r2SCAN+rVV10 gives MnCd$_2$I$_6$ (P$\bar{3}$1m) (remark: without LO-TO splitting) a highest Γ-point phonon frequency of 156 1/cm.

GGA-PBEsol predicts that Zn$_2$TeSe (Cm) (remark: without LO-TO splitting) has a highest Γ-point phonon frequency of 237 1/cm.

PET-MAD-S 1.6 (machine-learned potential) predicts that Ba$_4$N$_2$BrI (R$\bar{3}$m) (remark: without LO-TO splitting) has a highest Γ-point phonon frequency of 370 1/cm.

r2SCAN meta-GGA predicts that ZnCaK$_2$STe$_2$ (Cm) (remark: without LO-TO splitting) has a highest Γ-point phonon frequency of 348 1/cm.

optB88-vdW gives MnCr$_2$Zr (F$\bar{4}$3m) (remark: without LO-TO splitting) a highest Γ-point phonon frequency of 262 1/cm.

r2SCAN+D3(BJ) gives Ga$_2$In$_2$STe$_3$ (P3m1) (+3% biaxial strain in the (0001) plane, other dimensions held) (remark: without LO-TO splitting) a highest Γ-point phonon frequency of 275 1/cm.

HSE06 hybrid DFT predicts that PdZn5 (P-62m) (remark: without LO-TO splitting) has a highest Γ-point phonon frequency of 211 1/cm.

DFT-LDA gives BaPtAu4 (Cmmm) (at 4 GPa) (remark: without LO-TO splitting) a highest Γ-point phonon frequency of 210 1/cm.

r2SCAN meta-GGA predicts that Ag$_2$BeGeSe$_4$ (I$\bar{4}$) (remark: without LO-TO splitting) has a highest Γ-point phonon frequency of 463 1/cm.

PET-OMAD-S (machine-learned potential) predicts that AlTa$_2$C MAX phase (remark: without LO-TO splitting) has a highest Γ-point phonon frequency of 693 1/cm.

CHGNet 0.3.0 (machine-learned potential) gives Cs2MoOBr5 (I4mm) (remark: without LO-TO splitting) a highest Γ-point phonon frequency of 802 1/cm.

r2SCAN meta-GGA predicts that V$_3$N (P6$_3$22) (on the lattice of Fe3N) (remark: without LO-TO splitting) has a highest Γ-point phonon frequency of 784 1/cm.

r2SCAN meta-GGA gives Ru$_2$MoW$_3$ (Cmmm) (on the lattice of Nb3MoRu2) (remark: without LO-TO splitting) a highest Γ-point phonon frequency of 218 1/cm.

GGA-PBEsol gives Zr2MoCu (P4/mmm) (remark: without LO-TO splitting) a highest Γ-point phonon frequency of 229 1/cm.

GGA-PBEsol gives Li$_2$CsTeBr (I4mm) (remark: without LO-TO splitting) a highest Γ-point phonon frequency of 366 1/cm.

GGA-PBEsol gives InCuAg$_2$ (P4/mmm) (remark: without LO-TO splitting) a highest Γ-point phonon frequency of 177 1/cm.